Calculated properties

orthorhombic Sc₃VO₇ [C222₁, orthorhombic], zirconium dopant on a vanadium site, 1 of 4 replaced by DFT-r2SCAN → substitution energy E_sub -0.15 eV
tetragonal ScRh₂Si [I4/mmm, tetragonal], neutral scandium-on-rhodium antisite defect, cell size N_atoms = 32 by SCAN+rVV10 → electronic density of states near the Fermi level (within about 0.4 eV) 0.359 states/eV per atom
TaGe2 [P6222], (11-20) surface, 4.1 Å film by DFT-HSE06 (remark: doubtful) → electronic density of states near the Fermi level (within about 0.2 eV) 0.381 states/eV per atom
tetragonal CdIn₂SnAs₄ [I-42m, tetragonal] by DFT-r2SCAN → Hill shear modulus 27.16 GPa, E_VRH 70.21 GPa, elastic stiffness constant C11 80.12 GPa, elastic stiffness constant C12 44.47 GPa, elastic stiffness constant C13 44.84 GPa, elastic stiffness constant C33 78.90 GPa
hexagonal Hf₃Cr₃As₂P [P-6, hexagonal] by HSE03 → computed band-gap energy 0.00 eV
InGa2AlSe6 [C2/c], (110) surface, 8.4 Å film by HSE12 → ionisation energy 6.56 eV
monoclinic Cu₂CoCrO₄ [C2/m, monoclinic], gallium dopant on a chromium site, 1 of 4 replaced by DFT-r2SCAN → net spin magnetisation per cell 3 μB, maximum atom-resolved spin moment 2.537 μB
RhCu2 [P-3m1], Fe substituting for Rh, 1 in 9 by vdW-DF → electronic density of states near the Fermi level (within about 0.4 eV) 0.713 states/eV per atom, maximum atom-resolved spin moment 2.803 μB
chalcopyrite BeGeN₂(110) slab, 7.4 Å slab by DFT-HSE06 → E_surf 2.30 J/m^2
La₂Sn₂O₇ pyrochlore, lutetium dopant on a lanthanum site, 1 of 8 replaced by DFT-r2SCAN → substitution energy E_sub 0.18 eV
tetragonal WPt₅Cu₄(110) slab [P4/mmm, tetragonal], 5.9 Å slab by PET-OMat-S (machine-learned potential) → E_surf 1.99 J/m^2
Pb8S7Se [Cmmm] by DFT-r2SCAN → a-axis lattice constant 8.486 Å, b 24.00 Å, cell parameter along the c axis 4.243 Å
orthorhombic Ta₃Pd(100) slab [Cmmm, orthorhombic], 8.6 Å slab by HSE12s → work function φ 4.01 eV
cubic Sr₂TiCrO₆ [Fm-3m, cubic], sulfur dopant on an oxygen site, 1 of 24 replaced by DFT-PBEsol → electronic density of states near the Fermi level (within about 0.4 eV) 0.279 states/eV per atom, spin polarization around the Fermi energy 97.66 %, net spin magnetisation per cell 8 μB, maximum atom-resolved spin moment 1.744 μB
tetragonal ordered Sn₀.₂₅Si₀.₇₅ [P-4m2, tetragonal] by DFT-r2SCAN → computed largest energy gap near the Fermi level 0.389 eV, computed occupied-unoccupied gap 0.389 eV
rhombohedral MoPd₂(11-20) slab [R-3m, rhombohedral], 11.0 Å slab by BLYP → electronic density of states near the Fermi level (within about 0.2 eV) 0.896 states/eV per atom